[r²SCAN+rVV10 with HSE06 band edges] orthorhombic germanium selenide (100)/hexagonal gallium(II) sulfide (0001) heterojunction: valence offset (film less substrate) = 1.14 eV, conduction offset (film less substrate) = 0.192 eV
[r²SCAN+rVV10 with HSE06 band edges] Fm-3m Rb2PtCl6(111) on Fm-3m CaF2(111): valence offset (film less substrate) = 1.99 eV, conduction offset (film less substrate) = -4.49 eV
[r²SCAN+rVV10 with HSE06 band edges] tetragonal Sr3Ti2O7 (001)/orthorhombic barium chloride (001) heterojunction: valence offset (film less substrate) = 1.70 eV, conduction offset (film less substrate) = -1.10 eV
[r²SCAN+rVV10 with HSE06 band edges] trigonal platinum disulfide (0001)/trigonal tellurium (10-10) heterojunction: valence offset (film less substrate) = -0.932 eV, conduction offset (film less substrate) = -0.144 eV
[r²SCAN+rVV10 with HSE06 band edges] fluorite calcium fluoride (111)/cubic silicon (111) heterojunction: valence offset (film less substrate) = -4.23 eV, conduction offset (film less substrate) = 4.14 eV; vs experiment: the interface of Si with CaF2: conduction band offset = 2.3 eV (CaF2's edge is the higher, film, (111) face, XPS)
[r²SCAN+rVV10 with HSE06 band edges] rhombohedral potassium lutetium sulfide (0001)/titanium dioxide (101) (I41/amd) heterojunction: valence offset (film less substrate) = 3.14 eV, conduction offset (film less substrate) = 2.83 eV
[r²SCAN+rVV10 with HSE06 band edges] cubic hafnium oxide (110)/trigonal CaCd2As2 (10-11) heterojunction: valence offset (film less substrate) = -3.95 eV, conduction offset (film less substrate) = 0.578 eV
[r²SCAN+rVV10 with HSE06 band edges] orthorhombic indium phosphate (011)/c-BN (110) heterojunction: valence offset (film less substrate) = -0.938 eV, conduction offset (film less substrate) = -2.20 eV